Calculated properties

amorphous In-Ga-Zn oxide (In:Ga:Zn = 1:3:6), O atom (bonded to 2 Ga and 1 Zn; 1.89 Å from the defect) at interstitial H (charge -1; as a hydroxyl; nearest metals Zn at 2.4 Å, Ga at 2.4 Å, Ga at 2.6 Å, Ga at 2.8 Å and Zn at 3.1 Å) by r²SCAN (remark: such values missed their lab check; a learned potential made the glass; metals trap two of the electrons, and in HSE06 such forms are almost never as stable as charge +1; the sign means little, as η is near 1) => oxygen-17 quadrupolar coupling C_Q -3.94 MHz, asymmetry parameter of the nuclear quadrupole interaction 0.93
zinc-blende InP (space group F-43m), Ta replacing In (TaIn), lowest-energy structure taken separately for each charge by HSE => (0/+1) level relative to the valence band maximum 0.94 eV, ∂(ε(+1/0) − E_VBM)/∂P -9 meV/GPa, ∂(E_CBM − ε(+1/0))/∂P 97 meV/GPa
otherwise adsorbate-free GaAs(110) surface, reaction H* + H* → H2(g) (recombinative desorption) at two bonded surface atoms (Al-H and As-H), A = 1.35 nm² per surface cell by r2SCAN+rVV10 => R(H-H) in the transition-state geometry, new bond 1.24 angstrom, R(Al-H) in the transition-state geometry, bond broken 1.66 angstrom, R(As-H) in the transition-state geometry, bond broken 1.76 angstrom, lower bound on ν‡ (imaginary mode, absolute value) 911 1/cm
2H-WSe2 (P63/mmc) with S on 6.25% of the Se sites (2.0×10²¹ cm⁻³), bulk layered crystal, periodic array of neutral dopants, at the undoped r2SCAN+rVV10 lattice, no spin-orbit coupling by LAK on r2SCAN+rVV10 geometries (remark: not checked against measurements) => electron–dopant scattering potential (rms matrix element × cell volume) for states 1.10 Å⁻¹ apart and 0.03 eV from the band edge 2 eV Å³
cubic Al1 As4 In3 (space group P-43m), K replacing In (KIn), alloy with an ordered atomic arrangement by HSE (remark: spin-orbit coupling matters here, and is left out; a charge may not be stable) => acceptor ionization energy (-1/0) 0.57 eV, (-1/0) level's depth below the conduction band minimum 0.47 eV, (-2/-1) level relative to the valence band maximum 0.75 eV, (-2/-1) level's depth below the conduction band minimum 0.29 eV
rutile SnO2 (space group P42/mnm), Al on Sn's site next to In on Sn's site, charge -1, spin 1/2, about Cs symmetry, nucleus: Sn with 6 O at 2.02 to 2.11 Å, 3.72 Å from the atom with the most spin by r2SCAN on HSE06 geometries (remark: the isotropic part lacks core polarization) => ¹¹⁹Sn isotropic hyperfine parameter 28.2 MHz, A_dip(¹¹⁹Sn) (A∥ = A_iso + 2A_dip) -0.39 MHz
indium gallium oxide (amorphous, 3 In per 1 Ga), O atom (bonded to 1 In and 2 Ga; 3.72 Å from the defect) at an O vacancy holding one H (charge +1; as H on metal; the missing O was bonded to 4 In; nearest metals In at 2.0 Å, In at 2.2 Å, In at 2.4 Å, In at 2.6 Å and In at 3.3 Å) by LAK on r2SCAN geometries (remark: such values missed their lab check; a learned potential made the glass) => oxygen-17 quadrupolar coupling C_Q 2.41 MHz
amorphous In-Ga-Zn-O (In:Ga:Zn = 10:1:1), O atom (bonded to 3 In; 3.38 Å from the defect) at interstitial H (charge -1; as H on metal; nearest metals Ga at 1.6 Å, In at 2.9 Å, In at 3.1 Å, Zn at 3.2 Å and In at 3.3 Å) by r²SCAN (remark: not checked against measurements; a learned potential made the glass; the structure isn't a minimum in HSE06; usually not the lowest form at this charge; without the cell's charged background, about 0.2 eV higher per unit of positive charge; with the core hole its sign may differ) => initial-state O 1s core-level binding energy shift relative to the O average in the defect-free film 0.13 eV, initial-state O 1s core-level binding energy shift relative to the same atom in the defect-free structure 0.09 eV